{"formula": "Ga6MnLa2", "sg": "Fm-3m, #225", "xc": "r2SCAN + SOC", "spin magnetisation [T]": 0.17}